Computed values

- BCl3(ads) on clean Nb(110), coverage 0.81 per nm², reacted: split into BCl (on Nb) and 2 × Cl (on Nb), 2 B-Cl bonds opened: r²SCAN+rVV10 (remark: this method missed its lab check; other products may be lower) adsorption energy of the reacted state relative to the gas-phase molecule (negative if exothermic) -5.35 eV
- ClF3 adsorbed on the clean Cu2O(111) surface, coverage 0.81 per nm², reacted: split into Cl (on Cu) and 3 × F (on Cu), 3 Cl-F bonds opened: RPBE-D3//r²SCAN+rVV10 (remark: not checked against measurements; its spin isn't that in which it was relaxed; the gap nearly closes, so it's sensitive to the cell and method; distant slab atoms move, so it may depend on the cell's size; the surface is metastable, as it has a lower form) adsorption energy of the reacted state relative to the gas-phase molecule (negative if exothermic) -6.75 eV
- EtSH adsorbed on zinc-blende ZnS(110), with one H2S for each top Zn, a third of them split into SH and H, coverage 0.82 per nm², reacted: its S on 1 Zn, H2S came loose from the slab, and in the surface 1 S-Zn bond opened: ωB97M-V//r²SCAN+rVV10 (remark: not checked against measurements; other products may be lower) adsorption energy of the reacted state relative to the gas-phase molecule (negative if exothermic) -0.63 eV
- GeH4 adsorbed on bare rutile-phase TiO2(110), coverage 0.87 per nm², reacted: split into GeH3 (on O) and H (on O), 1 Ge-H bond opened: HSE06-D3//r²SCAN+rVV10 (remark: not checked against measurements; electrons probably enter the slab's conduction band, so it's sensitive to the cell and method; depends on the slab's thickness; other products may be lower) adsorption energy of the reacted state relative to the gas-phase molecule (negative if exothermic) -0.43 eV
- hexafluoroacetylacetone (enol) adsorbed on GaN(0001), with NH2 on three in four of the top Ga atoms and NH3 on the rest, coverage 0.95 per nm², reacted: split into C5HO2F6 (unbound) and H (on N), 1 O-H bond opened: rev-vdW-DF2//r²SCAN+rVV10 (remark: not checked against measurements; the slab has an unscreened polarization field; other products may be lower) adsorption energy of the reacted state relative to the gas-phase molecule (negative if exothermic) -1.15 eV
- SiH2I2 adsorbate on dimerized Si0.5Ge0.5(100), 2×1 reconstruction, every dimer atom carrying exactly one Cl, coverage 0.82 per nm², reacted: split into SiH2ClI (with Cl from the surface, unbound) and I (on Ge), 1 I-Si bond opened: HSE06-D3//r²SCAN+rVV10 (remark: not checked against measurements; one random arrangement of the alloy; other products may be lower) adsorption energy of the reacted state relative to the gas-phase molecule (negative if exothermic) -0.89 eV
- ClF3 adsorption on OH- and H-covered Ge(100)-2×1, one OH and one H per dimer, all OH on the same side of the row, coverage 0.78 per nm², reacted: split into FCl (unbound) and 2 × F (on Ge), 2 Cl-F bonds opened: r²SCAN+rVV10 (remark: not checked against measurements; other products may be lower) adsorption energy of the reacted state relative to the gas-phase molecule (negative if exothermic) -5.19 eV
- GeH4 adsorbed on bare β-Si3N4(0001), coverage 0.67 per nm², reacted: split into GeH3 (on N and Si) and H (on Si), 1 Ge-H bond opened: ωB97M-V//r²SCAN+rVV10 (remark: not checked against measurements; the surface is metastable, as it has a lower form; other products may be lower) adsorption energy of the reacted state relative to the gas-phase molecule (negative if exothermic) -3.44 eV
- XeF2 adsorbed on the clean MgO(100) surface, coverage 0.71 per nm², reacted: split into Xe (unbound) and 2 × F (on Mg), 2 Xe-F bonds opened: r²SCAN+rVV10 (remark: not checked against measurements; other products may be lower) adsorption energy of the reacted state relative to the gas-phase molecule (negative if exothermic) -1.22 eV
- SiH2I2 adsorbed on bare hexagonal La2O3(0001), coverage 0.83 per nm², reacted: split into SiH2I (on La and O) and I (on La), 1 I-Si bond opened: rev-vdW-DF2//r²SCAN+rVV10 (remark: not checked against measurements; other products may be lower) adsorption energy of the reacted state relative to the gas-phase molecule (negative if exothermic) -2.39 eV
- MoCl5 adsorbed on α-cristobalite SiO2(101) with 4.9 Si-CH3 per nm², coverage 0.61 per nm², reacted: split into MoCH3Cl4 (with CH3 from the surface, unbound) and Cl (on Si), 1 Mo-Cl bond opened: ωB97M-V//r²SCAN+rVV10 (remark: not checked against measurements; other products may be lower) adsorption energy of the reacted state relative to the gas-phase molecule (negative if exothermic) -0.68 eV
- InMe3 adsorbed on Si(111), with one OH on each top Si atom, coverage 0.87 per nm², reacted: split into InC2H7O (with OH from the surface, unbound) and CH3 (on Si), 1 In-C bond opened: rev-vdW-DF2//r²SCAN+rVV10 (remark: not checked against measurements; an idealized termination; other products may be lower) adsorption energy of the reacted state relative to the gas-phase molecule (negative if exothermic) -1.07 eV
- SiMe3Cl adsorbed on bare tetragonal SrTiO3(001), SrO-ended, coverage 0.83 per nm², reacted: split into SiC3H9 (on O) and Cl (on Sr), 1 Si-Cl bond opened: ωB97M-V//r²SCAN+rVV10 (remark: not checked against measurements; the real surface's reconstruction is left out; other products may be lower) adsorption energy of the reacted state relative to the gas-phase molecule (negative if exothermic) -2.89 eV
- O2(ads) on clean Cu(110), coverage 0.93 per nm², reacted: split into 2 × O (on Cu), 1 O-O bond opened: RPBE (remark: the same calculation in r2SCAN+rVV10 missed its lab check; other products may be lower) adsorption energy of the reacted state relative to the gas-phase molecule (negative if exothermic) -2.80 eV
- CF2 adsorbed on hydroxylated monoclinic ZrO2(-111), with 2.3 terminal OH, 2.3 bridging OH and 2.3 H2O per nm², coverage 0.75 per nm², reacted: CHF2 (with H from the surface, on O and Zr): ωB97M-V//r²SCAN+rVV10 (remark: not checked against measurements; other products may be lower) adsorption energy of the reacted state relative to the gas-phase molecule (negative if exothermic) -3.21 eV
- SiH2Cl2 on AlN(0001) where there are three F to every four outermost Al atoms, coverage 1.00 per nm², reacted: split into SiH2Cl (on Al and F) and Cl (on Al), 1 Si-Cl bond opened: RPBE-D3//r²SCAN+rVV10 (remark: not checked against measurements; the slab has an unscreened polarization field; other products may be lower) adsorption energy of the reacted state relative to the gas-phase molecule (negative if exothermic) -1.64 eV
- SiF4 adsorbed on bare Ti(0001), coverage 0.84 per nm², reacted: split into SiF3 (on Ti) and F (on Ti), 1 Si-F bond opened: r²SCAN+rVV10 (remark: this method missed its lab check; the slab's magnetism is unchecked; the slab's magnetism is probably much exaggerated; other products may be lower) adsorption energy of the reacted state relative to the gas-phase molecule (negative if exothermic) -2.95 eV
- bare m-HfO2(001) with adsorbed Si2H6, coverage 0.95 per nm², reacted: split into Si2H5 (on Hf and O) and H (on Hf), 1 Si-H bond opened: rev-vdW-DF2//r²SCAN+rVV10 (remark: not checked against measurements; the surface is metastable, as it has a lower form; other products may be lower) adsorption energy of the reacted state relative to the gas-phase molecule (negative if exothermic) -1.76 eV
- TDMASn on bare Ta(110), coverage 0.81 per nm², reacted: split into SnC6H18N3 (on Ta), C2H4N (on Ta) and 2 × H (on Ta), 1 Sn-N and 2 C-H bonds opened: r²SCAN+rVV10 (remark: this method missed its lab check) adsorption energy of the reacted state relative to the gas-phase molecule (negative if exothermic) -8.42 eV
- SiH2Cl2 adsorbed on bare rutile-phase GeO2(110), coverage 0.93 per nm², reacted: split into SiHCl2 (on O) and H (on O), 1 Si-H bond opened: rev-vdW-DF2//r²SCAN+rVV10 (remark: not checked against measurements; electrons probably enter the slab's conduction band, so it's sensitive to the cell and method; depends on the slab's thickness; other products may be lower) adsorption energy of the reacted state relative to the gas-phase molecule (negative if exothermic) -1.71 eV
- NF3 adsorbed on bare rutile SnO2(110), coverage 0.78 per nm², reacted: split into NO (with O from the surface, unbound) and 3 × F (on Sn), 3 F-N bonds opened: ωB97M-V//r²SCAN+rVV10 (remark: not checked against measurements; depends on the slab's thickness; other products may be lower) adsorption energy of the reacted state relative to the gas-phase molecule (negative if exothermic) -6.48 eV
- NF3 adsorbed on hydroxylated β-Ga2O3(010), with 5.8 terminal OH and 5.8 bridging OH per nm², coverage 0.73 per nm², reacted: split into NOF (with O from the surface, unbound) and 2 × F (on Ga), 2 F-N bonds opened: r²SCAN+rVV10 (remark: not checked against measurements; other products may be lower) adsorption energy of the reacted state relative to the gas-phase molecule (negative if exothermic) -4.50 eV
- SiH2Cl2 on wurtzite ZnO(0001) fluorinated with 5.6 nm⁻² bridging F, coverage 0.92 per nm², reacted: split into SiH2FCl (with F from the surface, unbound) and Cl (on Zn), 1 Si-Cl bond opened: HSE06-D3//r²SCAN+rVV10 (remark: not checked against measurements; the slab has an unscreened polarization field; other products may be lower) adsorption energy of the reacted state relative to the gas-phase molecule (negative if exothermic) -1.92 eV
- Hf(NMe2)4 adsorbed on GaAs(110), with one OH on each top Ga and one H on each top As, coverage 0.74 per nm², reacted: HfC8H26N4 (with H2 from the surface, on O): rev-vdW-DF2//r²SCAN+rVV10 (remark: not checked against measurements; the surface is metastable, as it has a lower form; other products may be lower) adsorption energy of the reacted state relative to the gas-phase molecule (negative if exothermic) -3.76 eV
- acetic acid adsorbed on bare 4H-SiC(11-20), coverage 0.93 per nm², reacted: split into C2H3O2 (on C and Si) and H (on C), 1 O-H bond opened: RPBE-D3//r²SCAN+rVV10 (remark: the same calculation in r2SCAN+rVV10 missed its lab check; other products may be lower) adsorption energy of the reacted state relative to the gas-phase molecule (negative if exothermic) -4.61 eV
- octafluorocyclobutane adsorbed on bare TiN(111), ending in Ti, coverage 1.08 per nm², reacted: split into 6 × F (on Ti) and C4F2 (on Ti), 6 C-F and 1 C-C bonds opened: r²SCAN+rVV10 (remark: this method missed its lab check; the slab's magnetism is unchecked; the slab's magnetism is probably much exaggerated; other products may be lower) adsorption energy of the reacted state relative to the gas-phase molecule (negative if exothermic) -22.90 eV
- SiH2(NHtBu)2 adsorbed on fluorinated bixbyite In2O3(111), with 3.4 bridging F per nm², coverage 0.56 per nm², reacted: split into SiC8H21N2 (on In and O) and H (on O), 1 Si-H bond opened: rev-vdW-DF2//r²SCAN+rVV10 (remark: not checked against measurements; electrons probably enter the slab's conduction band, so it's sensitive to the cell and method; other products may be lower) adsorption energy of the reacted state relative to the gas-phase molecule (negative if exothermic) -2.75 eV
- GaMe3 adsorbed on bare amorphous Al2O3, coverage 0.90 per nm², reacted: split into GaC2H6 (on O) and CH3 (on Al), 1 Ga-C bond opened: HSE06-D3//r²SCAN+rVV10 (remark: not checked against measurements; one small patch, and a learned potential made the glass; other products may be lower) adsorption energy of the reacted state relative to the gas-phase molecule (negative if exothermic) -2.37 eV